DFT results

formula & case & theory & remark & number of broken back bonds in the cell \\
\hline
initially bare α-Al2O3(0001), after adsorbing 0.7 HF per nm² & 1.37 nm² cell & r²SCAN+rVV10 & - & 0.0 \\
initially bare Cu(100), after adsorbing 3.9 H per nm² & 1.01 nm² cell & r²SCAN+rVV10 & - & 0.0 \\
monolayer MoS2, after replacing 2.9 S per nm² by 2 O each & 1.40 nm² cell & r²SCAN+rVV10 & a rebuilt layer, which a real surface needn't reach; this coverage is unstable against its neighbours, or a lower structure was missed & 6 \\
rearranged configuration of clean monoclinic HfO2(001) after F-for-O substitution (0.9 O nm⁻², 2 F per O) & 1.05 nm² supercell & r²SCAN+rVV10 & a rebuilt layer, which a real surface needn't reach & 1 \\
AlN(10-10), with one OH on each top Al and one H on each top N, after adsorbing 4.3 HF per nm² & 0.93 nm² supercell & r²SCAN+rVV10 & a rebuilt layer, which a real surface needn't reach; the starting surface has a lower form & 14 \\
OH/H-terminated Si(100)-(2×1), one OH and one H per dimer with the OH all on one side of the row, with 3.4 OH per nm² replaced by Cl & 1.18 nm² supercell & r²SCAN+rVV10 & - & 0.0 \\
Mo(100) slab, initially bare, with F surface coverage of 10.1 atoms per square nanometre & 0.79 nm² supercell & r²SCAN+rVV10 & r2SCAN+rVV10's magnetism here may be an artefact & 0.0 \\
fluorinated monoclinic ZrO2(001) at 7.5 bridging F per square nanometre, following adsorption of 0.9 HF per square nanometre & 1.07 nm² supercell & r²SCAN+rVV10 & - & 0.0 \\